{"compound": "amorphous HfO2 film surface with an areal OH density of 6.7/nm²", "system": "reaction O-H* + Hf(NMe2)4 → O-Hf(NMe2)3* + HNMe2 (Hf(NMe2)4 = tetrakis(dimethylamido)hafnium) at a full inhibitor layer of butanethiol (bound by BuSH + OH* → C4H9S* + H2O; 3.3 per nm²), less one molecule per cell,, 1.19 nm² cell, gas at 10 Pa", "method": "transition-state theory on r2SCAN+rVV10", "remark": "not checked against measurements; an unconfirmed saddle; one patch of a glass that a learned potential made; with estimated vibrations", "log10(k_rev/s⁻¹) at 250 °C": 8.0, "log10 of the reaction probability per surface collision at 250 °C": -0.2}